formula	symmetry	case	theory	remark	result
cubic ReO3	-	at 10 gigapascals	GGA-PBEsol	doubtful	D(E) averaged from about 0.2 eV below to about 0.2 eV above E_F 0.207 states/eV per atom
trigonal Ga3Pt2	No. 164	lattice parameters set to Pt2Al3 values	PW91	-	D(E) averaged from about 0.2 eV below to about 0.2 eV above E_F 0.228 states/eV per atom
tetragonal Ag2Sc	No. 139	-	LDA (VWN)	-	D(E) averaged from about 0.2 eV below to about 0.2 eV above E_F 0.398 states/eV per atom; mean carrier speed at the Fermi energy 5.141 10⁵ m/s
trigonal Cd2SrSi2	No. 164	-	GGA-PBE	-	D(E) averaged from about 0.2 eV below to about 0.2 eV above E_F 0.668 states/eV per atom
L12 Rh3Ta	-	-	vdW-DF2	-	D(E) averaged from about 0.2 eV below to about 0.2 eV above E_F 0.541 states/eV per atom; mean carrier speed at the Fermi energy 5.350 10⁵ m/s
hexagonal InAg	No. 187	-	GGA-PBEsol	-	D(E) averaged from about 0.2 eV below to about 0.2 eV above E_F 0.268 states/eV per atom; mean carrier speed at the Fermi energy 11.63 10⁵ m/s; Drude plasma energy ħω_p averaged over directions 7.479 eV; bare in-plane plasma frequency ω_p,ab 7.518 eV; Drude plasma energy ħω_p along the c axis 7.402 eV; bulk resistivity × MFP, directional mean 11.34 10⁻¹⁶ Ω m²
orthorhombic AgMo	No. 51	lattice parameters set to MoIr values	PW91	-	D(E) averaged from about 0.2 eV below to about 0.2 eV above E_F 0.712 states/eV per atom; mean carrier speed at the Fermi energy 4.505 10⁵ m/s
MgCu2-type Al2Sr	No. 227	-	GGA-PBE	-	D(E) averaged from about 0.2 eV below to about 0.2 eV above E_F 0.492 states/eV per atom